Within HSE06 hybrid DFT, rhombohedral Sc4Zr3O12 [R-3] is found to have a calculated smallest valence-to-conduction band separation at the same k-point of 5.51 eV, a calculated density of 4.86 g/cc and a formation energy ΔEcp relative to the most competing phases of 21 meV/atom.
triclinic TiSi2O6 [P-1] was studied in HSE06 hybrid DFT, where its calculated smallest valence-to-conduction band separation at the same k-point equals 5.38 eV.
rhombohedral Cs3Ta2As4O12I [R-3] was studied in HSE06 hybrid DFT, where its calculated smallest valence-to-conduction band separation at the same k-point equals 4.64 eV and its calculated SOC-corrected band gap equals 4.33 eV.
Within HSE06 hybrid DFT, orthorhombic ordered BeSe0.25S0.75 [Pmn2_1] is found to have a calculated smallest valence-to-conduction band separation at the same k-point of 4.70 eV.
LaGdUO6 [P21/m] was studied in HSE06 hybrid DFT, where its calculated smallest valence-to-conduction band separation at the same k-point equals 3.36 eV.
triclinic Zn3Si5N8 [P1] was studied in HSE06 hybrid DFT, where its calculated smallest valence-to-conduction band separation at the same k-point equals 2.70 eV.
Within r2SCAN meta-GGA, monoclinic MnScN2 [C2/m] is found to have a calculated smallest valence-to-conduction band separation at the same k-point of 1.32 eV.
Within HSE06 hybrid DFT, tetragonal GaPaO4 [I4_1/a] is found to have a calculated smallest valence-to-conduction band separation at the same k-point of 4.74 eV, a calculated SOC-corrected band gap of 4.58 eV, a calculated density of 8.55 g/cc and a formation energy ΔEcp relative to the most competing phases of 0 meV/atom.
Within HSE06 hybrid DFT, monoclinic Al34(NH)4(NH2)N31 [Cm] is found to have a calculated smallest valence-to-conduction band separation at the same k-point of 5.08 eV.
Within HSE06 hybrid DFT, monoclinic CrSi11O25 [P2] is found to have a calculated smallest valence-to-conduction band separation at the same k-point of 2.54 eV.
Within HSE06 hybrid DFT, tetragonal Zn4PS2Cl [I-4] is found to have a calculated smallest valence-to-conduction band separation at the same k-point of 2.97 eV and a calculated density of 3.85 g/cc.
orthorhombic TlIn2F7 [Imm2] was studied in HSE06 hybrid DFT, where its calculated smallest valence-to-conduction band separation at the same k-point equals 5.09 eV and its calculated SOC-corrected band gap equals 5.02 eV.
perovskite CdHfO3 was studied in HSE06 hybrid DFT, where its calculated smallest valence-to-conduction band separation at the same k-point equals 4.05 eV.
Within HSE06 hybrid DFT, monoclinic Sr2ErNbO6 [C2/m] (remark: 4f levels left out) is found to have a calculated smallest valence-to-conduction band separation at the same k-point of 4.87 eV and a calculated SOC-corrected band gap of 4.78 eV.
trigonal Mg5Ta4O15 [P3c1] was studied in HSE06 hybrid DFT, where its calculated smallest valence-to-conduction band separation at the same k-point equals 5.71 eV, its calculated density equals 6.98 g/cc and its formation energy ΔEcp relative to the most competing phases equals 22 meV/atom.
Cu2HgSiSe2S2 [C2] was studied in HSE06 hybrid DFT, where its calculated smallest valence-to-conduction band separation at the same k-point equals 1.23 eV.
Within HSE06 hybrid DFT, monoclinic Mg3Nb2O8 [C2/m] is found to have a calculated smallest valence-to-conduction band separation at the same k-point of 6.07 eV and a calculated SOC-corrected band gap of 5.93 eV.
Within HSE06 hybrid DFT, monoclinic LiSrCaMg2AlN4 [P2_1/m] is found to have a calculated smallest valence-to-conduction band separation at the same k-point of 3.36 eV.
Within r2SCAN meta-GGA, triclinic Ag12Ge6OS12 [P1] is found to have a calculated smallest valence-to-conduction band separation at the same k-point of 1.55 eV and a calculated SOC-corrected band gap of 1.50 eV.
Within HSE06 hybrid DFT, tetragonal BaLa2ZnSe5 [I4/mcm] is found to have a calculated smallest valence-to-conduction band separation at the same k-point of 1.65 eV.
tetragonal MgCdSn2As4 [I-4] was studied in HSEsol, where its calculated smallest valence-to-conduction band separation at the same k-point equals 0.82 eV, its calculated SOC-corrected band gap equals 0.73 eV, its calculated density equals 5.14 g/cc and its formation energy ΔEcp relative to the most competing phases equals 0 meV/atom.
rhombohedral LiLa2VO6 [R-3] was studied in HSE06 hybrid DFT, where its calculated smallest valence-to-conduction band separation at the same k-point equals 3.50 eV, its calculated density equals 6.25 g/cc and its formation energy ΔEcp relative to the most competing phases equals 94 meV/atom.
SiTe2 [R3] was studied in HSE06 hybrid DFT, where its calculated smallest valence-to-conduction band separation at the same k-point equals 2.15 eV.
orthorhombic Sr2Zn3O5 [Immm] was studied in HSE06 hybrid DFT, where its calculated smallest valence-to-conduction band separation at the same k-point equals 2.61 eV.
Within HSE06 hybrid DFT, cubic CsNbO3 [Fd-3m] is found to have a calculated smallest valence-to-conduction band separation at the same k-point of 4.36 eV.
Within HSE06 hybrid DFT, rhombohedral BaPbF6 [R-3] is found to have a calculated smallest valence-to-conduction band separation at the same k-point of 5.51 eV.
Within r2SCAN meta-GGA, monoclinic Pr3AsO6 [Cc] (remark: 4f levels left out) is found to have a calculated smallest valence-to-conduction band separation at the same k-point of 3.36 eV.
monoclinic CeN2 [C2/c] was studied in r2SCAN meta-GGA, where its calculated smallest valence-to-conduction band separation at the same k-point equals 0.36 eV.
monoclinic Bi2CdGeO6 [Pc] was studied in r2SCANh, where its calculated smallest valence-to-conduction band separation at the same k-point equals 2.96 eV, its calculated SOC-corrected band gap equals 2.81 eV, its calculated density equals 7.75 g/cc and its formation energy ΔEcp relative to the most competing phases equals 45 meV/atom.
Within HSE06 hybrid DFT, tetragonal HgZnSn2P4 [I-42m] is found to have a calculated smallest valence-to-conduction band separation at the same k-point of 0.78 eV, a calculated SOC-corrected band gap of 0.74 eV, a calculated density of 5.44 g/cc and a formation energy ΔEcp relative to the most competing phases of 15 meV/atom.
tetragonal PbF3 [P4_2/mcm] was studied in HSE06+D3, where its calculated smallest valence-to-conduction band separation at the same k-point equals 3.48 eV, its calculated SOC-corrected band gap equals 3.40 eV, its calculated density equals 6.92 g/cc and its formation energy ΔEcp relative to the most competing phases equals -29 meV/atom.
Within HSE06 hybrid DFT, tetragonal Li2PoO4 [P4_122] is found to have a calculated smallest valence-to-conduction band separation at the same k-point of 2.59 eV.